First-principles data

Calculations on the reaction H* + H* → H2(g) (recombinative desorption) at the two atoms of one dimer (Si-H and Si-H) on otherwise Cl-covered Si(001)-2×1 (2.36 nm² cell) with transition-state theory on HSE06-D3(BJ)//r2SCAN+rVV10 with a ωB97M-V cluster correction (remark: r2SCAN+rVV10 missed its lab check on barriers) yield a log10 of the rate constant of crossing the barrier in s⁻¹ (400 °C) of -7.5, a log10 of the rate constant of crossing the barrier in s⁻¹ (600 °C) of -2.7, a log10 of the rate constant of crossing the barrier in s⁻¹ (800 °C) of 0.4 and a log10 of the rate constant of crossing the barrier in s⁻¹ (1000 °C) of 2.4. With transition-state theory on r2SCAN+rVV10, we obtain for the reaction GeH3* → GeH2* + H* (decomposition of an adsorbed fragment; the group's H moves to a surface Si atom that is three or more bonds from its site, and its Ge atom bonds to a surface Si atom that is two bonds from its site) at the two atoms of one dimer (Ge-GeH3 and Ge-H) on otherwise clean Si(001)-(2×1) surface (2.36 nm² cell) (remark: this method missed its lab check on barriers; a bare dimer is flat rather than buckled in some state; a lower path may exist; a spin crossing wasn't calculated; a structure isn't fully relaxed) a log10 of the rate constant of crossing the barrier in s⁻¹ (400 °C) of 9.0, a log10 of the rate constant of crossing the barrier in s⁻¹ (600 °C) of 9.8, a log10 of the rate constant of crossing the barrier in s⁻¹ (800 °C) of 10.4 and a log10 of the rate constant of crossing the barrier in s⁻¹ (1000 °C) of 10.8. Calculations on the reaction O-H* + O-BCl2* → (O)2BCl* + HCl (later ligand exchange; following O-H* + BCl3 → O-BCl2* + HCl; the grafted B is bonded to one O of the surface) on hydroxylated α-cristobalite SiO2(101) with 4.9 single silanols per nm² (1.63 nm² cell) with transition-state theory on ωB97M-V//r2SCAN+rVV10 (remark: r2SCAN+rVV10 missed its lab check on barriers) yield a log10 of the rate constant of crossing the barrier in s⁻¹ (100 °C) of -0.2, a log10 of the rate constant of crossing the barrier in s⁻¹ (200 °C) of 2.0, a log10 of the rate constant of crossing the barrier in s⁻¹ (300 °C) of 3.5 and a log10 of the rate constant of crossing the barrier in s⁻¹ (400 °C) of 4.5.